First-principles data

| crystal | symmetry | system | functional | result |
|---|---|---|---|---|
| Al2GeMgN4 | I-42m, tetragonal | - | r2SCAN | lattice thermal conductivity along a at 300 K by the Boltzmann equation in r2SCAN 93.58 W/(m K); lattice thermal conductivity along b at 300 K by the Boltzmann equation in r2SCAN 93.58 W/(m K); lattice thermal conductivity along c at 300 K by the Boltzmann equation in r2SCAN 89.98 W/(m K); free path beyond which half of the heat is carried at 300 K by the Boltzmann equation in r2SCAN 192.2 nm; mean lattice thermal conductivity with one isotope of each element at 300 K by the Boltzmann equation in r2SCAN 104.70 W/(m K); share of the heat-carrying phonons' scattering that is by four-phonon collisions at 300 K by the Boltzmann equation in r2SCAN 1.0 % |
| LaAu2Al3 | P6/mmm | - | r2SCAN | resistivity at 300 K 11.4 μΩ cm |
| B2GaO6Sc | R-3, rhombohedral | - | HSE06 | calculated least direct gap 6.68 eV |
| LuGaO3 | P63cm | - | Boltzmann equation in r2SCAN | share of the lattice thermal conductivity that is tunnelling between modes at 300 K by the Boltzmann equation in r2SCAN 4.07 %; ratio of the best direction's lattice thermal conductivity to the worst's at 300 K by the Boltzmann equation in r2SCAN 1.21; lattice thermal conductivity in its worst direction at 300 K by the Boltzmann equation in r2SCAN 14.31 W/(m K); mean width of the phonons, as a share of their frequency, at 300 K by the Boltzmann equation in r2SCAN 1.86 %; mean lattice thermal conductivity in r2SCAN at 300 K 15.29 W/(m K) |
| alpha-MnO2 | - | temperature: 300 | r2SCAN+U | share of the heat-carrying phonons' scattering that is by four-phonon collisions at 300 K by the Boltzmann equation in r2SCAN+U 2.5 %; free path beyond which half of the heat is carried at 300 K by the Boltzmann equation in r2SCAN+U 139.9 nm |
| Rb4HfO4 | P-1 | - | r2SCAN | volume 22.8 Å³ per atom |
| RbRhP | P4/nmm | (001) surface | r2SCAN | work function 2.51 eV |
| B2BaNaO6Y | R-3, rhombohedral | - | r2SCAN with the gap of HSE06, with independent particles | highest principal long-wave refractive index 1.72; energy of the single oscillator that stands for its dispersion 11.7 eV |
| LiAlSe2 | I-42d | - | r2SCAN+rVV10 | bulk modulus 42 GPa |
| Mg4SeTe3 | P-4m2, tetragonal | - | TASK | calculated band gap 4.16 eV |
| Hf2InC MAX phase | P63/mmc | - | r2SCAN, intrinsic part, bands filled at 300 K | spin Hall conductivity in r2SCAN with the spin along its own flow 141 ħ/e S/cm; spin Hall conductivity in r2SCAN -359 ħ/e S/cm |
| In4SbTe3 | Pm-3m | spin-orbit: if heavy | Eliashberg theory (on r2SCAN's linear response, with PBEsol's spin-orbit correction) | coherence length without defects in r2SCAN, with any correction for spin-orbit coupling 1142 nm; product of λ and the phonons' mean square energy in r2SCAN, with any correction for spin-orbit coupling 57 meV² |